Computed values

compound  symmetry  case  theory  computed optical absorption edge minus bandgap [eV]  n(589 nm)  birefringence at 589 nm
Zn3Al4Zr3N10  R3m  gap: HSE06, wavelength: 589, thickness: 500  an independent-particle absorption spectrum (r²SCAN, shifted to HSE06's gap)  1.08  2.56  0.092
RbInSiO4  Pna21  gap: HSE06, wavelength: 589, thickness: 500  an independent-particle absorption spectrum (r²SCAN+rVV10, shifted to HSE06's gap)  0.68  1.66  0.020